When solute Be atoms in ZrB$_2$ (P6/mmm) (chemical-potential range limited by precipitation of the pure elements or by vacancies forming spontaneously, without other compounds as competing phases) is calculated with RPBE on r²SCAN geometries (remark: the same calculation in r2SCAN missed its lab check; may not be converged with the cell's size; this route is in doubt), the equilibrium activation energy of diffusion by Zr vacancies, from its most stable site (Zr-rich) is 14.07 eV and the equilibrium activation energy of diffusion by Zr vacancies, from its most stable site (B-rich) is 6.60 eV.
When a K dopant on an In site (KIn) in bixbyite In$_2$O$_3$ (Ia$\bar{3}$) (indium site of S$_6$ point symmetry, defect with charge -2 e) is calculated with HSE06 (partly with r²SCAN force constants) + T-matrix (remark: not checked against measurements; the defect's scattering is probably a little low; a charged defect's resonance can depend on the cell's size), the lowest resonant phonon-scattering frequency (sharp or broad, from the scattering phase shifts) is 2.4 THz.
We ran r2SCAN on vacancy-mediated migration of La in Ta$_2$C (P$\bar{3}$m1) (substitutional on the Ta site, paired with V_Ta) and found that its magnetic moment of La (at the transition state) is 0 μB, its relaxation volume (at the transition state) is 7.6 Å³, its shortest La-C distance (at the transition state) is 2.47 Å and its shortest La-Ta distance (at the transition state) is 2.85 Å.
When a vanadium dopant on an Y site in C-type Y$_2$O$_3$ (yttrium site having 6 oxygen neighbours, mean distance 2.28 Å, excess of spin-up over spin-down worth 1 μB at charge +1 and 2 μB at charge 0) is calculated with HSE06, the transition level above valence band (+1/0) is 2.58 eV and the transition level below conduction band (+1/0) is 3.08 eV.
When a recoiling N atom in GaN (P63mc) (wurtzite structure, bonded to 4 Ga, 192-atom cell at 0 K, kicked about 3° off [11-20], 38° from pointing at a bonded neighbour, on a line that passes 0.2 Å from the N atom 3.2 Å ahead, one trajectory after a recoil of 15.7 eV) is calculated with r²SCAN molecular dynamics, the distance of the struck atom from its site (at 2.29 fs) is 0.33 Å, the distance of the struck atom from its site (at 3.83 fs) is 0.54 Å, the distance of the struck atom from its site (at 5.4 fs) is 0.74 Å, the distance of the struck atom from its site (at 7.96 fs) is 1.01 Å, the distance of the struck atom from its site (at 12.02 fs) is 1.37 Å and the distance of the struck atom from its site (at 17.34 fs) is 1.79 Å.
We ran harmonic transition-state theory on RPBE//rev-vdW-DF2 on CH$_3$C(C)NH(ads) → CH$_3$CNH(ads) + C(ads) on Pt(111) and found that its log10 of the forward rate constant in s⁻¹ (200 °C) is 1.3, its log10 of the forward rate constant in s⁻¹ (300 °C) is 3.3, its log10 of the forward rate constant in s⁻¹ (400 °C) is 4.7 and its log10 of the backward rate constant in s⁻¹ (300 °C, per site at unit coverages) is 2.9.
We ran HSE06 on Cr on Al's site in alpha-Al2O3 (R-3c) (charge -2, spin 5/2, about C3 symmetry, nucleus: Al with 6 O at 1.78 to 2.00 Å, 3.85 Å from the atom with the most spin, mean of 3 alike) (remark: the isotropic part lacks core polarization) and found that its isotropic ²⁷Al hyperfine coupling a is 1.34 MHz and its axial ²⁷Al hyperfine coupling b (A∥ = a + 2b) is 0.34 MHz.
We ran HSE06-D3(BJ)//r²SCAN+rVV10 on the reaction ZnEt2 → ZnEt* + Et* (dissociative adsorption) on clean rutile TiO$_2$(110) (periodic surface cell, 1.15 nm²) (remark: not checked against measurements; sensitive to the slab's thickness) and found that its adsorption energy before reaction (negative if bound) is -1.12 eV and its reaction energy (from the separated reactants to the product) is -1.65 eV.
We ran LAK ΔSCF on r²SCAN geometries on an O atom (bonded to 2 Hf at 2.00 to 2.20 Å and 1 Ta at 2.02 Å; 3.7 Å from the defect's centre; 1.8 Å into the monoclinic HfO2(001) from the electrode's outer plane) at Al on Hf's site (3.2 Å into the monoclinic HfO2(001) from the electrode's outer plane) in a stack of monoclinic HfO2(001) between TaN(001) electrodes (remark: atoms' shifts narrowly missed their lab check; one small model of the interface; the stack has a lower, rebuilt form; includes a wider rearrangement of the stack; atoms move off their sites) and found that its core-level O 1s binding-energy shift (relative to the same atom without the defect) is -0.36 eV.
We ran harmonic transition-state theory on rev-vdW-DF2 on the reaction Rh(cod)(Cp)* → Rh(Cp)* + cod* on Rh(211) precovered with 1.1 (Cp) per nm² (1.78 nm² cell, cod: 1,5-cyclooctadiene) (remark: this method missed its lab check on clean surfaces' barriers; an adsorbate's ring lies on the surface, and has nearly left its metal; DFT didn't follow the whole path; may be too fast, as any rise to the separated fragments isn't counted) and found that its log10 of the forward rate constant in s⁻¹ (200 °C) is 7.6, its log10 of the forward rate constant in s⁻¹ (300 °C) is 8.7 and its log10 of the forward rate constant in s⁻¹ (400 °C) is 9.5.
We ran HSE06 on a C dopant on a Ga site (CGa) in Ga$_7$AlAs$_8$ (F$\bar{4}$3m) (ordered compound, not a random alloy, Wyckoff site 4a, 4 × As at d$_{avg}$ = 2.46 Å) (remark: spin-orbit coupling matters here, and is left out; a charge may not be stable; this method missed its lab check) and found that its transition level above valence band (+1/0) is 1.16 eV, its transition level below conduction band (+1/0) is 0.32 eV, its transition level above valence band (0/-1) is 1.35 eV and its transition level below conduction band (0/-1) is 0.14 eV.
When the reactant complex of the gas-phase protolysis NiCp2 + CH3C(O)OH → Ni(CH3C(O)O)Cp + CpH (spin multiplicity 3) is calculated with ωB97X-D3(BJ), the H-C distance (bond that the reaction forms) is 2.66 Å and the H-C Mayer bond order (bond that the reaction forms) is 0.00.
We ran RPBE//r²SCAN+rVV10 on a neutral Bi atom on Ge's site in Cl-covered Ge(110) (1.36 nm² cell) (remark: r2SCAN+rVV10 missed its lab check; includes the strain of a crowded layer) and found that its segregation energy from the sixth atomic layer to the top atomic layer (negative if favourable) is -0.87 eV, its segregation energy from the sixth atomic layer to the second atomic layer (negative if favourable) is -0.64 eV, its segregation energy from the sixth atomic layer to the third atomic layer (negative if favourable) is -0.21 eV, its segregation energy from the sixth atomic layer to the fourth atomic layer (negative if favourable) is -0.12 eV and its segregation energy from the sixth atomic layer to the top atomic layer, with that site's Cl gone to the gas as ½ Cl2 (negative if favourable) is -0.98 eV.
When a C atom (bonded to 3 H and S) of intact adsorbed MeSO3H on OH-terminated m-ZrO$_2$($\bar{1}$11) (4.5 bridging OH nm⁻²) (coverage 0.75 × 10¹⁴ cm⁻²) is calculated with r²SCAN on r²SCAN+rVV10 geometries (remark: at best metastable, as a reacted form is lower; a bond of the surface opens), the Bader charge of C (ground state) is -0.18 e, the Bader charge of C (with the core hole, counting its charge) is -1.20 e and the adsorbate's gain of Bader electrons with the core hole (which overstates the charge transfer) is 0.12.
We ran PBEsol on HSE06 geometries on Au on Si's site in 3C-SiC (F-43m) (3C polytype, charge 0, spin 3/2, about Td symmetry, nucleus: C with 3 Si at 1.85 Å and 1 Au at 2.12 Å, 2.12 Å from the atom with the most spin, mean of 4 alike) and found that its isotropic ¹³C hyperfine coupling a is 7.18 MHz, its axial ¹³C hyperfine coupling b (A∥ = a + 2b) is 8.60 MHz and its net spin on the atom (in its Voronoi cell) is 0.336 electrons.
When a Ga atom (bonded to 4 O; 2.40 Å from the defect) at interstitial H (charge -1; as a hydroxyl; nearest metals Ga at 2.4 Å, In at 2.5 Å, In at 2.6 Å, Ga at 2.6 Å and Ga at 2.8 Å) in amorphous In-Ga oxide (In:Ga = 1:1) is calculated with r2SCAN (remark: not checked against measurements; a learned potential made the glass; it may ionize in a larger cell; metals trap two of the electrons, and in HSE06 such forms are almost never as stable as charge +1; includes a lasting rearrangement of the glass; without the cell's charged background, about 0.2 eV higher per unit of positive charge; with the core hole its sign may differ), the initial-state Ga 1s binding-energy shift (relative to its element's mean in the defect-free film) is -0.02 eV and the initial-state Ga 1s binding-energy shift (relative to the same atom without the defect) is 0.08 eV.
When In on Sn's site next to N on O's site in rutile SnO2 (P42/mnm) (charge +4, C1 symmetry, local vibrational mode: the highest of 4, mainly a stretch of O-N) is calculated with r2SCAN (remark: its lab check passed, but had no case like this), the harmonic wavenumber is 1281 cm-1, the harmonic wavenumber (¹⁵N in place of ¹⁴N at the defect's N) is 1259 cm-1 and the harmonic wavenumber (¹⁸O in place of ¹⁶O at an O 1.26 Å from the defect's N) is 1255 cm-1.
When the aqueous conversion of [Ce(CH4N2O)(H2O)7]³⁺ (dodecahedral, doublet, ligand bound by 1 carbonyl O) to [Ce(CH4N2O)(H2O)8]³⁺ (capped square antiprismatic, doublet, ligand bound by 1 carbonyl O) (balanced by liquid water; ligand, in any protonation state: urea) is calculated with r²SCAN-D4/SMD//B3LYP-D4 with no outer waters (remark: not checked against measurements; Ce's f orbital was held fixed, which can move it by several kJ/mol), the standard Gibbs energy change at 25 °C is -2.1 kJ/mol.
When an isolated Ag atom adsorbed at the B-type ledge of Zr(0001) (triangular microfacet geometry) is calculated with r²SCAN+rVV10 (remark: this method missed its lab check on metal adatoms; the slab's magnetism may be an artefact), the adsorption energy at the step's foot, from the free atom (negative if bound) is -3.528 eV.
We ran r2SCAN on a freestanding (100) thin film (t = 0.9 nm) of HfN (Fm$\bar{3}$m) (4-layer slab at 300 K, current in the [001] direction) (remark: not checked against measurements) and found that its ballistic conductance per width is 11.6 G₀/nm, its ballistic conductance per cross-sectional area is 0.998 ×10¹⁵ S/m², its ratio to the bulk's ballistic conductance per area is 0.932 and its ratio to the bulk's conductivity (at the same constant relaxation time) is 0.727.
When a vacancy on the Si sublattice near the nitrided SiO$_2$/4H-SiC interface on the polar faces (1.3 Å into the 4H-SiC from interface 2, the C face, (000-1), of 4H-SiC against nitrided SiO2, at a site bonded to 2 C + 2 N) is calculated with HSE06 (remark: one site in one model; one charge is only metastable; includes a wider rearrangement of the stack; this method missed its lab check; includes rebonding), the vertical level above valence band of 4H-SiC (charge -3 to -2) is 2.25 eV, the relaxation energy after the vertical transition (charge -3 to -2) is 1.28 eV and the mass-weighted displacement ΔQ between the charge states (-2/-3) is 10.7 amu^½ Å.
When the gas-phase ligand exchange Cu(P(CH3)3)(acac) + Zn(C2H5)2 → Cu(P(CH3)3)(C2H5) + Zn(C2H5)(acac) (acac: acetylacetonate) is calculated with transition-state theory with Eckart tunneling on ωB97M-V//ωB97X-D3(BJ) (remark: not checked against measurements; a lower saddle may exist; overstated, as the saddle lies below the reactants; another path may be far faster), the log10 of the reaction probability per collision (100 °C, high-pressure limit) is -4.0, the log10 of the reaction probability per collision (200 °C, high-pressure limit) is -4.8, the log10 of the reaction probability per collision (300 °C, high-pressure limit) is -5.3 and the log10 of the reaction probability per collision (400 °C, high-pressure limit) is -5.6.
When a recoiling Si atom in Si2N2O (sinoite structure, axes c < b < a, bonded to 3 N and 1 O, 200-atom cell at 0 K, kicked along [-0.32 1 -0.84], 36° from pointing at a bonded neighbour, on a line that passes 1.0 Å from the O atom 3.6 Å ahead, one trajectory after a recoil of 61.6 eV) is calculated with r²SCAN molecular dynamics, the distance of the struck atom from its site (at 36.97 fs) is 4.15 Å, the distance of the struck atom from its site (at 54.35 fs) is 4.71 Å, the distance of the struck atom from its site (at 81.57 fs) is 4.70 Å, the distance of the struck atom from its site (at 122.37 fs) is 4.48 Å, the distance of the struck atom from its site (at 183.96 fs) is 5.04 Å and the distance of the struck atom from its site (at 275.04 fs) is 4.31 Å.
We ran harmonic transition-state theory on RPBE//rev-vdW-DF2 on the CH$_2$CHCHCH$_2$ + O → CH$_2$CHCHCH + OH reaction with all species adsorbed on Ir(100) and found that its log10 of the forward rate constant in s⁻¹ (200 °C, per site at unit coverages) is 2.5, its log10 of the forward rate constant in s⁻¹ (300 °C, per site at unit coverages) is 4.2, its log10 of the forward rate constant in s⁻¹ (400 °C, per site at unit coverages) is 5.4 and its log10 of the backward rate constant in s⁻¹ (300 °C, per site at unit coverages) is 2.4.
We ran r2SCAN on an O atom (bonded to 3 In; 3.99 Å from the defect) at an O vacancy holding two H (charge +2; as one H on metal and a hydroxyl; the missing O was bonded to 2 Ga and 1 Zn; nearest metals Ga at 1.8 Å, Ga at 1.9 Å, Zn at 2.6 Å, Ga at 2.9 Å and Ga at 3.7 Å) in amorphous indium gallium zinc oxide with an atomic ratio of In:Ga:Zn = 1:4:1 (remark: not checked against measurements; a learned potential made the glass; without the cell's charged background, about 0.2 eV higher per unit of positive charge; with the core hole its sign may differ) and found that its initial-state O 1s binding-energy shift (relative to its element's mean in the defect-free film) is -0.52 eV and its initial-state O 1s binding-energy shift (relative to the same atom without the defect) is 0.36 eV.
When a Be–Ge defect pair (BeAl–GeAl) in 2H-AlN (charge -1, spin 1/2, about Cs symmetry, nucleus: Be with 4 N at 1.79 to 1.84 Å, part of the defect, 3.15 Å from the atom with the most spin) is calculated with PBEsol on HSE06 geometries (remark: this charge is never the stable one), the isotropic ⁹Be hyperfine coupling a is -2.60 MHz, the axial ⁹Be hyperfine coupling b (A∥ = a + 2b) is -0.39 MHz, the quadrupole coupling eQVzz/h of ⁹Be is 0.03 MHz and the net spin on the atom (in its Voronoi cell) is 0.012 electrons.
We ran HSE06 on r²SCAN geometries on an In atom (bonded to 5 O; 3.62 Å from the defect) at an O vacancy (charge +2; the missing O was bonded to 2 Ga and 2 Zn; nearest metals Ga at 2.1 Å, Zn at 2.2 Å, Zn at 2.5 Å, Ga at 2.6 Å and Ga at 3.4 Å) in amorphous indium gallium zinc oxide with an atomic ratio of In:Ga:Zn = 1:2:1 (remark: such values missed their lab check, which had only other elements; a learned potential made the glass) and found that its quadrupole coupling C_Q of ¹¹⁵In is 348 MHz.
We ran HSE06-D3(BJ)//r²SCAN+rVV10 on the etch step SF4(g) → F (on 2 Zn) + SF3 (on 1 O) (SF4 breaking its S-F bond) on bare wz-ZnO(10$\bar{1}$0) slab (supercell cross-section 1.34 nm²) (remark: not checked against measurements) and found that its reaction energy (from the separated reactants to the product) is -1.31 eV.
When polar orthorhombic (Pca21) HfO2 with Mg on 6.25% of the cation sites and compensating vacancies on 3.12% of the O sites ((001) film at -2% biaxial strain, one quasi-random Hf30Mg2O62 cell, single domain, axis 1 the long one and 3 along the polarization as counted from fluorite) is calculated with r2SCAN (remark: not checked against measurements), the elastic constant C11 is 406 GPa, the elastic constant C22 is 408 GPa, the elastic constant C33 is 433 GPa, the elastic constant C23 is 152 GPa, the elastic constant C13 is 123 GPa and the elastic constant C12 is 187 GPa.
We ran HSE06 on Sr on Hf's site in HfZrO4 (Pc) (polar orthorhombic phase, Hf and Zr in alternate (001) planes, charge -1, spin 1/2, about C1 symmetry, nucleus: Sr with 8 O at 2.32 to 3.06 Å, part of the defect, 2.34 Å from the atom with the most spin) (remark: this charge is never the stable one) and found that its quadrupole coupling eQVzz/h of ⁸⁷Sr is -57.2 MHz, its field-gradient asymmetry η is 0.69, its net spin on the atom (in its Voronoi cell) is 0.021 electrons, its net s spin on the atom (in its PAW sphere) is 0.008 electrons, its net p spin on the atom (in its PAW sphere) is 0.013 electrons and its net d spin on the atom (in its PAW sphere) is 0.013 electrons.
We ran PBEsol on rescaled r²SCAN geometries on Cl at a vacancy trap on the B sublattice of TiB$_2$ (P6/mmm) (Cl with 3 B and 6 Ti neighbors, incl. B vacancy formation, μ_Cl from HCl with H$_2$ as product, μ_B from pure B) (remark: not checked against measurements) and found that its solution energy (without zero-point energy) is 9.08 eV and its solution energy (with zero-point energy from r2SCAN) is 9.08 eV.
We ran r²SCAN ΔSCF on r²SCAN+rVV10 geometries on an In atom (in C4H10InO3; bonded to O and C, and to 2 O of the surface) of the adsorbed product of the step O-InEt2* + O3 → O-InEt(OOOEt)* (earlier: InEt3 binds at O-H and loses Et as C2H6) on OH-terminated α-cristobalite SiO$_2$(101) bearing 4.9 single Si–OH groups per square nanometer (coverage 0.61 × 10¹⁴ cm⁻²) (remark: not checked against measurements; the product may have lower forms) and found that its core-level In 3d5/2 binding-energy shift (relative to In bonded to 3 C in gaseous InEt3) is 0.79 eV, its initial-state part of the In 3d5/2 shift (relative to In bonded to 3 C in gaseous InEt3) is 1.20 eV and its final-state (screening) part of the In 3d5/2 shift (relative to In bonded to 3 C in gaseous InEt3) is -0.41 eV.